At the r2SCAN+rVV10 level, amorphous LaYOx (La:Y = 63:37) (remark: a learned potential made the glass) shows a mass density (ρ) of 5.804 g/cm³, a Young's modulus E of 81.0 GPa, an avg. CN of cations of 6.11, an average bond distance of 2.385 Å and a formation energy E_f of -3.70 eV atom⁻¹. According to r2SCAN meta-GGA, amorphous Sr42Ta38Y13Al7 oxide (remark: a learned potential made the glass) has a static dielectric constant ε0 of 13.8. According to r2SCAN with HSE06's shift, amorphous Sn0.71Zn0.18Ga0.11O1.76 (remark: a learned potential made the glass) has a computed Tauc gap of 2.28 eV and a RI at 633 nm of 2.061. At the r2SCAN with HSE06's shift level, amorphous Hf78Al17Ti5 oxide (remark: a learned potential made the glass) shows a computed Tauc gap of 4.71 eV and a RI at 633 nm of 2.055. According to r2SCAN with HSE06's shift, amorphous Sn0.54Mg0.3Zn0.16O1.54 (remark: a learned potential made the glass) has a RI at 633 nm of 1.974. At the a learned potential level, amorphous Ge0.38Te0.341Se0.279 shows a mass density (ρ) of 4.880 g/cm³, a number density of 31.55 atoms/nm³ and an average number of nearest neighbors per atom of 2.804. According to r2SCAN with HSE06's shift, amorphous Ge37Se39Te24 (remark: a learned potential made the glass; this method failed a lab check: Tauc gap, between like materials) has a computed Tauc gap of 0.890 eV. According to r2SCAN+rVV10, amorphous Se0.61Ge0.39 (remark: a learned potential made the glass) has a mass density (ρ) of 4.451 g/cm³, a Young's modulus E of 21.0 GPa, an average number of nearest neighbors per atom of 2.74, an average bond distance of 2.404 Å and a formation energy E_f of -0.185 eV atom⁻¹. At the r2SCAN with HSE06's shift level, amorphous aluminum strontium silicon barium oxynitride (Al0.45Sr0.27Si0.23Ba0.05O0.853N0.401) (remark: a learned potential made the glass) shows a computed Tauc gap of 4.40 eV and a RI at 633 nm of 1.797. At the r2SCAN+rVV10 level, amorphous Y59Sr27La14 oxide (remark: a learned potential made the glass) shows a mass density (ρ) of 4.986 g/cm³, a Young's modulus E of 81.6 GPa, an avg. CN of cations of 5.78, an average bond distance of 2.362 Å and a formation energy E_f of -3.56 eV atom⁻¹. According to r2SCAN meta-GGA, amorphous aluminum zirconium hafnium oxynitride (Al0.57Zr0.22Hf0.21O1.063N0.434) (remark: a learned potential made the glass) has a static dielectric constant ε0 of 16.7. According to r2SCAN with HSE06's shift, amorphous Nb0.47Hf0.45Al0.08O2.2 (remark: a learned potential made the glass) has a computed Tauc gap of 4.21 eV and a RI at 633 nm of 2.153. According to r2SCAN+rVV10, amorphous Y76Zr24 oxide (remark: a learned potential made the glass) has a mass density (ρ) of 5.183 g/cm³, a Young's modulus E of 109 GPa, an avg. CN of cations of 6.18, an average bond distance of 2.248 Å and a formation energy E_f of -3.78 eV atom⁻¹. At the r2SCAN with HSE06's shift level, amorphous Sn0.39In0.37Ge0.24O1.81 (remark: a learned potential made the glass) shows a RI at 633 nm of 2.002. According to r2SCAN meta-GGA, amorphous lanthanum oxynitride (LaO1.072N0.285) (remark: a learned potential made the glass) has a static dielectric constant ε0 of 26.7. At the r2SCAN+rVV10 level, amorphous Hf0.61Ta0.26Al0.13O2.06 (remark: a learned potential made the glass) shows a mass density (ρ) of 8.637 g/cm³, a Young's modulus E of 138 GPa, an avg. CN of cations of 6.14, an average bond distance of 2.049 Å and a formation energy E_f of -3.47 eV atom⁻¹. At the r2SCAN meta-GGA level, Cu0.66Si0.34 glass (remark: a learned potential made the glass) shows a mass density (ρ) of 6.719 g/cm³, an average number of nearest neighbors per atom of 11.1, an average bond distance of 2.536 Å and a formation energy E_f of 0.0734 eV atom⁻¹. According to r2SCAN meta-GGA, amorphous Sn0.51Al0.19Si0.19In0.11O1.85 (remark: a learned potential made the glass) has a static dielectric constant ε0 of 11.8. According to r2SCAN with HSE06's shift, a-B–Si–Zn–O (20.8 at.% B, 12.4 at.% Si, 5.4 at.% Zn and 61.4 at.% O) (remark: a learned potential made the glass) has a computed Tauc gap of 5.99 eV and a RI at 633 nm of 1.518. At the r2SCAN meta-GGA level, amorphous Fe73Si17B10 (remark: a learned potential made the glass) shows a mass density (ρ) of 6.892 g/cm³, an average number of nearest neighbors per atom of 12.1, an average bond distance of 2.514 Å and a formation energy E_f of -0.0388 eV atom⁻¹. At the r2SCAN with HSE06's shift level, amorphous Ge0.4S0.37Se0.23 (remark: a learned potential made the glass; this method failed a lab check: Tauc gap, between like materials) shows a computed Tauc gap of 1.64 eV. At the r2SCAN meta-GGA level, amorphous Ga0.69Sn0.31O1.66 (remark: a learned potential made the glass) shows a static dielectric constant ε0 of 12.9. According to r2SCAN meta-GGA, amorphous aluminum silicon hafnium oxynitride (Al0.42Si0.38Hf0.2O1.415N0.25) (remark: a learned potential made the glass) has a static dielectric constant ε0 of 8.91. At the r2SCAN with HSE06's shift level, amorphous S0.51Ge0.23As0.2In0.06 (remark: a learned potential made the glass; this method failed a lab check: Tauc gap, between like materials) shows a computed Tauc gap of 1.52 eV.